First-principles data

Calculations on In3PAs2 (P-3m1) with MACE-MPA-0 (machine-learned potential) yield a compression modulus of 68 GPa. Calculations on Fe$_{4}$Pd$_{4}$Ni$_{5}$ (I4/m, tetragonal) with PET-OMat-S (machine-learned potential) yield a compression modulus of 169 GPa. With PET-OMat-S (machine-learned potential), we obtain for Y$_{6}$CSe$_{5}$ (C2/m, monoclinic) a compression modulus of 74 GPa. With PBEsol, we obtain for Co$_{6}$Mg$_{3}$AlSi$_{2}$ (Immm, orthorhombic) a compression modulus of 171 GPa. With HSE06+D3(BJ), we obtain for Hf4S3Se4Te (P3m1) a compression modulus of 42 GPa. With PBEsol, we obtain for Li$_{4}$BaSrO$_{4}$ (C2/m, monoclinic) a compression modulus of 63 GPa. With PET-OMat-S (machine-learned potential), we obtain for Cr$_{4}$Fe$_{5}$ (I4/mmm, tetragonal) a compression modulus of 158 GPa. Calculations on SrY$_{2}$F$_{8}$ (C2, monoclinic) with PBEsol yield a compression modulus of 94 GPa.